Crystal & Case & Theory & Remark & Result \\
\hline
amorphous In-Zn-O with In:Zn = 1:1 & O atom (bonded to 3 In and 1 Zn; 3.35 Å from the defect) at interstitial H (charge +1; as a hydroxyl; nearest metals Zn at 2.4 Å, Zn at 2.6 Å, In at 2.6 Å, In at 2.8 Å and In at 3.0 Å) & LAK on r2SCAN geometries & such values missed their lab check; a learned potential made the glass & C_Q(¹⁷O) -1.17 MHz \\
amorphous oxide with a metal composition of In:Ga:Zn = 1:1:2 & O atom (bonded to 2 In and 2 Zn; 2.74 Å from the defect) at an O vacancy (charge +2; the missing O was bonded to 2 Ga and 1 Zn; nearest metals Ga at 1.7 Å, Zn at 1.9 Å, Ga at 1.9 Å, Zn at 3.3 Å and In at 3.3 Å) & r²SCAN & such values missed their lab check; a learned potential made the glass; the structure isn't a minimum in HSE06; includes a lasting rearrangement of the glass & C_Q(¹⁷O) -1.63 MHz; asymmetry parameter η of the electric field gradient tensor 0.62 \\